{"formula": "CoNi2GeAl2", "sg": "P4mm", "case": "uniaxially strained by +1.2% along [110]", "xc": "GGA-PBE", "net moment [μB per atom]": 0.10}
{"formula": "rock-salt titanium nitride", "case": "biaxially strained by -1% in the (001) plane", "xc": "SCAN", "density of states within about 0.2 eV of the Fermi level [states/eV per atom]": 0.404, "mean Fermi velocity [10⁵ m/s]": 7.356}
{"formula": "ZrRuN2", "sg": "R-3m", "xc": "GGA-PBEsol", "remark": "without LO-TO splitting", "top optical phonon [cm⁻¹]": 601}
{"formula": "zinc-blende indium phosphide", "sg": "F-43m", "case": "under +1.2% shear between [110] and [001]", "xc": "PBE+D3(BJ)", "energy relative to the unstrained cell [meV/atom]": 0.486, "shear stress [GPa]": 0.502}
{"formula": "Sn2Pt2S7Se", "sg": "P3m1", "case": "biaxially strained by -1.5% in the (0001) plane", "xc": "DFT-LDA", "mean electron mass [electron masses]": 0.37}
{"formula": "NbPCl", "sg": "P-6m2", "xc": "r2SCAN meta-GGA", "remark": "doubtful: it includes the strain energy of another functional's geometry", "energy of formation [eV per atom]": -0.52}
{"formula": "ordered Ta0.5Nb0.5N", "sg": "Pmm2", "case": "P = 6 GPa", "xc": "GGA-PBEsol", "lattice constant a [Å]": 2.850, "lattice constant b [Å]": 2.912, "lattice constant c [Å]": 5.042, "density [g/cm³]": 11.98, "mean distance to the nearest neighbour [Å]": 2.196, "shortest distance from N to its first shell of neighbours [Å]": 2.187}
{"formula": "TaNbRu2", "sg": "I4/mmm", "case": "at 7.5 GPa", "xc": "PET-MAD-S 1.6 (machine-learned potential)", "remark": "doubtful: it relaxed to a cell whose proportions differ from the given one's by over 8%", "volume [Å³ per atom]": 15.2}
{"formula": "WFe2B4", "sg": "Immm", "xc": "PET-OMat-S (machine-learned potential)", "shear modulus (Hill average) [GPa]": 168.3, "Young's modulus (Hill average) [GPa]": 424.1, "Poisson's ratio (Hill average)": 0.260, "longitudinal speed of sound in a polycrystal [km/s]": 7.325, "transverse speed of sound in a polycrystal [km/s]": 4.173, "elastic Debye temperature [K]": 681.6}
{"formula": "gallium antimonide-I", "xc": "vdW-DF2", "volume [Å³ per atom]": 33.8}
{"formula": "Fe3CoMn3", "sg": "Cm", "case": "biaxially strained by -1% in the (100) plane", "xc": "GGA-PBEsol", "remark": "doubtful", "density of states within about 0.2 eV of the Fermi level [states/eV per atom]": 1.518, "energy relative to the unstrained cell [meV/atom]": 3.135, "mean in-plane stress, positive in tension [GPa]": -5.066}
{"formula": "GeSi2", "sg": "C2/m", "xc": "GGA-PBEsol", "volume [Å³ per atom]": 21.0}